Formula & Space group & System & Method & Remark & Electron effective mass [electron masses] & expt. \\
\hline
ordered Hf0.25Zr0.75Se2 & #38 & - & DFT-PBEsol & doubtful: the gap is so narrow that the bands may be inverted & 0.52 & - \\
ordered In0.5Ga0.5N & #8 & -4.5% [001] uniaxial strain, lateral dimensions fixed & revPBE+D3(BJ) & - & 0.10 & - \\
Ca3PF3 & #221 & - & DFT-r2SCAN & - & 0.65 & - \\
rutile hafnium oxide & #136 & - & DFT-r2SCAN & - & 0.77 & - \\
6H-silicon carbide & - & -1.5% strain applied along the [0001] axis & r²SCAN+D3(BJ) & doubtful: the k-points may have missed a band edge, or a crossing of bands & 0.43 & unstrained SiC (6H, P63mc): electron mass = 0.61 m_e \\
lithium aluminum hexahydride & #148 & - & DFT-PBEsol & - & 0.64 & - \\
Ba2ScTaO6 & #25 & - & LAK & - & 0.52 & - \\
lead scandium niobate & #123 & same cell size and shape as Ba2ScNbO6 & r²SCAN+rVV10 & doubtful & 0.46 & - \\
ordered Sn0.5Si0.5O2 & #109 & (001) in-plane biaxial strain of +2.4%, no out-of-plane cell relaxation & DFT-PBEsol & - & 0.26 & - \\
ordered Sn0.5Ge2.5N4 & #166 & biaxially strained by -1.6% in the (11-20) plane & DFT-PBEsol & - & 0.24 & - \\
Sr2ScNbO6 & Pmm2 & - & DFT-PBE & doubtful & 1.30 & - \\
CsPbFBr2 & #123 & -2.25% strain applied along the [110] axis & DFT-PBE & - & 0.26 & - \\